Calculated properties

With r2SCAN, we obtain for the vanadium gold arsenide V₆AuAs (space group Pm-3, cubic) an unsigned on-site spin magnetic moment (V, w/ SOC) of 1.11 Bohr magnetons.
With r2SCAN+U, we obtain for the rubidium sodium neptunium chloride RbNa₂NpCl₆ (space group R3, rhombohedral) an unsigned on-site spin magnetic moment (Np, w/ SOC) of 3.58 Bohr magnetons and a total ms (with SOC) of 3.88 μB per formula unit.
Calculations on the rubidium actinium uranium selenide Rb₃Ac₂USe₆ (space group C2/m, monoclinic) with r2SCAN+rVV10 yield an unsigned on-site spin magnetic moment (U, w/ SOC) of 2.63 Bohr magnetons and a total ms (with SOC) of 2.89 μB per formula unit.
With r2SCAN+U, we obtain for Pb₃CuGe₅O₁₄ (space group C2/c, monoclinic) an unsigned on-site spin magnetic moment (Cu, w/ SOC) of 0.71 Bohr magnetons and a total ms (with SOC) of 1.00 μB per formula unit.